- Li-doped polar orthorhombic Hf0.5Zr0.5O2 (Pca2₁) with Li on 6.25% of cation sites and charge-compensating vacancies on 4.69% of O sites, zero external stress, one Hf15Zr15Li2O61 SQS supercell, one domain, index 1 for the long axis and 3 for the polar axis, pointing along P relative to fluorite: r2SCAN+rVV10 (remark: not checked against measurements; the polar phase is strongly distorted) d31 piezoelectric coefficient 20.6 pm/V, d32 piezoelectric coefficient -10.6 pm/V, d15 piezoelectric coefficient 4.6 pm/V, d24 piezoelectric coefficient 15.3 pm/V